{"formula": "Ca2CrNi3P4", "sg": "P-4m2", "xc": "DFT-r2SCAN", "electrons per atom (filled shells, Cr 3d)": 5.1, "band centre from the Fermi level (filled shells, Cr 3d) [eV]": -2.47, "electrons per atom (filled shells, Ni 3d)": 8.9, "band centre from the Fermi level (filled shells, Ni 3d) [eV]": -2.54, "electrons per atom (filled shells, P 3p)": 4.0, "band centre from the Fermi level (filled shells, P 3p) [eV]": -4.32}